With r²SCAN, we obtain for the (11-20) surface of MgCdAsCl (P3m1) (6.6 Å film) an E_vac − E_CBM of 4.2 eV. With PBE+D3(BJ), we obtain for NbPdSe6Ta (Cm) a lattice parameter a of 12.26 angstrom, a cell parameter along the b axis of 3.344 angstrom, a unit cell dimension c of 10.31 angstrom, a mass per unit volume of 7.446 g/cm3, an average nearest-neighbour interatomic distance of 2.531 angstrom and a β (conventional cell) of 115.6 deg. With GGA-PBEsol, we obtain for the (010) surface of CoPtGeSi (Pmc21) (18.1 Å film) a surface energy of 2.0 J/m2. Calculations on a neutral Si-site vacancy (VSi) in ordered Si0.5Ge0.5 (Pmma) (under +3% of biaxial strain in the (010) plane ({110} on the underlying cubic axes), 32-atom cell) with HSE (remark: doubtful: the moment doesn't fit the electron count, so bands are partly filled on this k-mesh) yield a theoretical E_gap (HOMO-LUMO) of 0.000 eV, a total magnetic moment per cell of 0.750 μB and a largest on-site spin moment of 0.138 μB. Calculations on In2GaPAs2 (P3m1) with GGA-PBE yield an enthalpy of formation of -0.3 eV/atom. With PBE+D3(BJ), we obtain for a two-dimensional crystal of ScTe10V (Amm2) (1 layer) a cleavage energy of 0.4 J/m2. Measurements on undoped BaF2 (fluorite, Fm-3m) find a band gap of 10.59 eV (low temperature). Calculations on Sr substituting for Ba (SrBa) in cubic BaF2 (Fm-3m) (1 in 8) with GGA-PBE yield a theoretical max. energy gap near E_F of 6.501 eV and a theoretical E_gap (HOMO-LUMO) of 6.501 eV. Calculations on AlB3N2P2 (Imm2) with r²SCAN yield an average electron effective mass of 0.63 mₑ.